Within r²SCAN, a complex of a substitutional C impurity at the Si site and a substitutional Ge impurity at the Si site in quartz (silicon(IV) oxide) (P3₂21) (charge +1, C1 symmetry, local vibrational mode: the highest of 2) (remark: its lab check passed, but had no case like this) is found to have a ¹²C→¹³C isotope shift of the harmonic frequency for the defect's C atom of -39.6 cm-1 and a harmonic wavenumber shift Δν for ¹⁸O-for-¹⁶O substitution at one oxygen atom 1.28 Å from the defect's carbon of -15.5 cm-1.
A complex of a substitutional Sn impurity and an interstitial N atom in elemental silicon (Si) (charge -1, Cs symmetry, local vibrational mode: the 2nd highest of 3) was studied in r²SCAN, where its harmonic ¹⁴N → ¹⁵N isotope shift for the defect N atom equals -19.1 cm-1 and its Δω_harm (²⁸Si→³⁰Si, one Si at 1.75 Å from defect N) equals -4.5 cm-1.
A complex of a substitutional Si impurity at the Ga site and the In vacancy in indium gallium zinc oxide (InGaZnO₄) (P2/m) (Ga and Zn ordered in rows, charge -2, C1 symmetry, local vibrational mode: the 4th highest of 4, mainly a stretch of O-Si) was studied in r²SCAN (remark: its lab check passed, but had no case like this), where its harmonic vibrational frequency shift on substituting ³⁰Si for the defect's ²⁸Si equals -4.1 cm-1 and its harmonic wavenumber shift Δν for ¹⁸O-for-¹⁶O substitution at one oxygen atom 1.68 Å from the defect's silicon equals -23.9 cm-1.
Within r²SCAN, C on Al's site next to C on Al's site in α-Al2O3 (R-3c) (charge -4, C1 symmetry, local vibrational mode: the 5th highest of 5, mostly of atoms other than the defect's C and C) (remark: its lab check passed, but had no case like this) is found to have a harmonic vibrational frequency shift on substituting ¹³C for both ¹²C atoms of the defect of -2.4 cm-1.
P on Si's site next to a vacancy of Si in β-Si3N4 (P63/m) (charge -3, Cs symmetry, local vibrational mode: the 3rd highest of 3 found about its light atoms, mostly of atoms other than the defect's P, in a phonon gap) was studied in r²SCAN (remark: its lab check passed, but had no case like this; further local modes may be missing; may lie within the host's longitudinal optical band), where its harmonic ¹⁴N → ¹⁵N isotope shift for an N atom 1.72 Å from the defect P atom equals -12.6 cm-1.
A complex of a C interstitial and an interstitial O atom in 4H-carborundum (P6₃mc) (4H polytype, charge +2, Cs symmetry, local vibrational mode: the 4th highest of 6 found about its light atoms, mostly of atoms other than the defect's C and O, in a phonon gap) was studied in r²SCAN (remark: its lab check passed, but had no case like this; further local modes may be missing), where its ¹²C→¹³C isotope shift of the harmonic frequency for one C atom 1.39 Å from the defect's C equals -12.3 cm-1.
A complex of a substitutional Cu impurity at the Zn site and an interstitial H atom in zinc monoxide (ZnO) (charge 0, Cs symmetry, local vibrational mode: the 4th highest of 4, mostly of atoms other than the defect's H, in a phonon gap) was studied in r²SCAN (remark: its lab check passed, but had no case like this), where its harmonic frequency shift on replacing the defect's hydrogen with deuterium equals -11.1 cm-1, its harmonic H/D frequency ratio with the defect's H replaced by D equals 1.034 and its harmonic wavenumber shift Δν for ¹⁸O-for-¹⁶O substitution at one oxygen atom 0.99 Å from the defect's hydrogen equals -12.7 cm-1.
A complex of a substitutional Ge impurity at the Ga site and a substitutional Li impurity at the Ga site in gallium mononitride (GaN) (charge -1, Cs symmetry, local vibrational mode: the highest of 8, mostly of atoms other than the defect's Li) was studied in r²SCAN (remark: may lie within the host's longitudinal optical band), where its harmonic ¹⁴N → ¹⁵N isotope shift for an N atom 2.08 Å from the defect Li atom equals -15.4 cm-1.